1. GaN, under biaxial strain of +1% in the (0001) plane, other dimensions fixed: GFN1-xTB (tight binding) elastic strain energy 1.892 meV/atom, mean biaxial stress (tension positive) 2.275 GPa
2. RbLiF2 in C2/c, uniaxially strained by +2% along [100]: mBJ computed direct gap E_g,dir 10.01 eV